Computed values

Crystal; System; Functional; Remark; Core-level Cu 2p3/2 binding energy (from the Fermi level, calibrated to one measured line) [eV]; Core-level Cu 2p3/2 binding-energy shift (relative to the substrate's own line) [eV]
bare Cu(111); "surface Cu atom (bonded to 9 Cu, and to Br of the adsorbate; level with the adsorbate-free surface's top heavy atom; one of 9 alike) beside reacted SbBr3 (split into Sb (on Cu) and 3 × Br (on Cu)), coverage 1.14 per nm²"; PBEsol ΔSCF on r²SCAN+rVV10 geometries; "its lab check passed, but had no case like this; other products may be lower"; 932.63; -0.18